{"formula": "a-InGaZnO4 at a low density of 4.75 g/cm³", "case": "O atom (bonded to 1 In and 2 Ga; to 1 In, 1 Ga and 1 Zn without the defect; 2.60 Å from the defect) at an O vacancy (charge +2; the missing O was bonded to 1 In, 1 Ga and 1 Zn; nearest metals Ga at 2.1 Å, In at 2.5 Å, Zn at 2.5 Å, In at 3.3 Å and Ga at 3.4 Å)", "xc": "HSE06 on r²SCAN geometries", "remark": "such values missed their lab check; a learned potential made the glass", "¹⁷O QCC (C_Q) [MHz]": 5.12}